r2SCAN+D3(BJ) predicts that Al substituting for Pt (site 3 of 5) in Pt5S4Se5Te in P3m1 (1 in 15) has a lattice constant a of 3.679 Å, a lattice constant c of 25.83 Å, a mean distance from the doped site to its 6 nearest neighbours of 2.528 Å and a change in volume per atom of -1.066 %. r²SCAN gives yttrium zirconium oxide (Y₄Zr₃O₁₂) in P1̄ a lattice constant a of 6.323 Å, a lattice constant b of 6.372 Å, a lattice constant c of 6.551 Å, a density of 5.409 g/cm³, a mean distance to the nearest neighbour of 2.120 Å and a mean distance from Zr to its 6 nearest neighbours of 2.121 Å.